DFT results

W(110) (clean surface), reaction MoO2(acac)2 → C10H13MoO6* + H* (by C-H scission; MoO2(acac)2 = bis(acetylacetonato)dioxomolybdenum) at a full inhibitor layer of acetic acid (bound by AcOH → C2H3O2* + ½ H2; 7.4 per nm²), less one molecule per cell,, surface cell area 1.48 nm² by r2SCAN+rVV10 => Bader net atomic charge of the reacting W at the saddle point 0.20 e, Bader net atomic charge of the reacting C at the saddle point -0.18 e, Bader net atomic charge of the reacting H at the saddle point -0.17 e